First-principles data

Crystal  Symmetry  System  Method  Result
TiMo3Se8  Pmm2, #25  neutral Se vacancy (V_Se) (site 3 of 4), 48-atom cell  r2SCAN+rVV10  density of states within about 0.4 eV of the Fermi level 0.354 states/eV per atom
Fe4PtNi3  Pmma, #51  neutral Ni vacancy (V_Ni) (site 2 of 3), 32-atom cell  r²SCAN  density of states within about 0.4 eV of the Fermi level 0.694 states/eV per atom; spin polarisation near the Fermi level -60.97 %; net spin moment of the cell 56.01 μB; largest spin moment on one atom 3.101 μB
C15 TaV2  Fd-3m  Sb substituting for V, 1 in 16  HSE  density of states within about 0.4 eV of the Fermi level 0.540 states/eV per atom
Ni2Au2In  C2/c, #15  -  vdW-DF2  density of states within about 0.4 eV of the Fermi level 0.618 states/eV per atom
AuCuSn2  P-1, #2  Ga at the Sn position (Ga_Sn) (site 3 of 3), 1 in 12  GGA-PBEsol  density of states within about 0.4 eV of the Fermi level 0.344 states/eV per atom
paramontroseite VO2  -  -  WC  density of states within about 0.4 eV of the Fermi level 0.496 states/eV per atom; spin polarisation near the Fermi level 94.30 %; largest spin moment on one atom 1.012 μB
Sc2HfRh9  P4/mmm, #123  -  r2SCAN+SOC  density of states within about 0.4 eV of the Fermi level 0.861 states/eV per atom
Ti3NSe  Cmcm, #63  -  GGA-PBEsol  density of states within about 0.4 eV of the Fermi level 0.632 states/eV per atom
Al5S6  C2/m, #12  -  r²SCAN  density of states within about 0.4 eV of the Fermi level 0.229 states/eV per atom
Nb6WAl  Pm-3, #200  Cd at the Al position (Cd_Al), 1 in 4  LDA  density of states within about 0.4 eV of the Fermi level 0.872 states/eV per atom
In3Te  R-3m, #166  neutral interstitial H (H_i), 28-atom cell  BEEF-vdW  density of states within about 0.4 eV of the Fermi level 0.397 states/eV per atom
SrAl3Si  I4mm, #107  neutral Sr vacancy (V_Sr), 45-atom cell  LDA  density of states within about 0.4 eV of the Fermi level 0.354 states/eV per atom